V2WOs2Si (No. 123) by DFT (PBEsol) -> volume 13.3 Å^3/atom